First-principles data

| compound | symmetry | system | functional | remark | result |
|---|---|---|---|---|---|
| CaMn₄Al₈ | I4/mmm | neutral Al_Mn, supercell of 26 atoms | r2SCAN meta-GGA | not the ground state; doubtful | density of states within about 0.4 eV of the Fermi level 0.573 states/eV per atom |
| Zr₂S₃ | R-3 | - | vdW-DF3-opt1 | - | density of states within about 0.4 eV of the Fermi level 0.461 states/eV per atom |
| Sr2PbGe2 | Cmmm | neutral Pb vacancy, 30-atom cell, from the pure elements | r2SCAN+rVV10 | - | formation energy 1.11 eV |
| Pb₂SnS₃ (100) surface | Immm | t_film = 8.3 Å | DFT-LDA | - | ionization energy 4.52 eV |
| CdGaSbSe | R3m | S_Sb, on 1 of 13 sublattice sites | r2SCAN+rVV10+SOC | doubtful: it includes the strain energy of another functional's geometry | substitution energy -0.13 eV |
| Ga₂AlAsP₂ | C222₁ | - | r2SCAN meta-GGA | - | highest zone-centre vibration of the computed cell 438.3 cm⁻¹; energy of mixing from Ga2AlP3 and Ga2AlAs3 in the I-4m2 structure 7.516 meV/atom |
| CaYSeS (11-20) surface | R3m | t_film = 5.9 Å | DFT (PBEsol) | - | density of states within about 0.2 eV of the Fermi level 0.491 states/eV per atom |
| MgSc₅Cu₄Ni₂ | Cm | - | r2SCAN meta-GGA | - | density of states within about 0.4 eV of the Fermi level 0.635 states/eV per atom; energy of mixing from MgSc5Cu6 and MgSc5Ni6 in the Immm structure 1.823 meV/atom |
| SrRhSn (100) surface | P4/nmm | t_film = 11.2 Å | HSEsol | - | calculated band gap 0.00 eV |
| Sc6Zn5Si | Cmmm | (010) surface, 7.0 Å film | HSE06 hybrid DFT | - | density of states within about 0.2 eV of the Fermi level 0.596 states/eV per atom |
| Fe2Nb2O7 | C2/m | (110) surface, 10.0 Å film | DFT (PBEsol) | - | ionization energy 4.62 eV |
| HfSnS2Se2 | C2 | P substituting for S (3-fold site), 1 in 8 | SevenNet-l3i5 (machine-learned potential) | - | substitution energy 1.52 eV |
| Ca₃Ga₂Ge₂ | Immm | - | r2SCAN meta-GGA | - | volume 24.0 Å³ per atom |
| Co4CuSe8 | F-43m | (001) surface, 9.8 Å film | r2SCAN meta-GGA | - | mean distance to the nearest neighbour 2.309 Å; distance between the film's outermost nuclei 7.662 Å; shortest distance between two atoms 2.211 Å |
| KLaCdF₆ | P-6 | - | DFT (PBEsol) | doubtful | hole mass (harmonic mean over directions) 6.990 m_e |
| InGa₅N₅As | Cm | Sn_Ga (site 2 of 5), on 1 of 15 sublattice sites | mBEEF | doubtful: it includes the strain energy of another functional's geometry | substitution energy 1.88 eV |
| Pt₃Ag₅ | R-3m | Cu_Ag (site 1 of 3), on 1 of 20 sublattice sites | r2SCAN meta-GGA | - | density of states within about 0.4 eV of the Fermi level 0.383 states/eV per atom |
| Cu₂HgSiS₂Se₂ | Fmm2 | Fe_Si, on 1 of 4 sublattice sites | r2SCAN meta-GGA | - | net spin moment of the cell 4 μB; largest spin moment on one atom 3.458 μB |
| Fe₁₁Si₅ | Pm-3m | Mo_Fe (next to 3 Fe and 5 Si), on 1 of 22 sublattice sites | DFT (PBEsol) | - | substitution energy 1.11 eV |
| Mg₂Pd₃As₂ (100) surface | C2/m | t_film = 9.5 Å | DFT (PBEsol) | - | surface energy 0.84 J/m² |
| CaInClBr₂ (110) surface | Cmcm | t_film = 12.2 Å | r2SCAN meta-GGA | - | electron affinity 2.76 eV |
| distrontium silicate | I4/mmm | - | N12 | - | volume 11.8 Å³ per atom |
| Ti₅NbNi₆Ag₃ | Cmmm | pair arrangement: intermediate | DFT (PBEsol) | - | shortest distance between the two Nb atoms 3.570 Å |
| Hf₄RhCu | P4/mmm | - | DFT (PBEsol) | - | bulk modulus 144 GPa |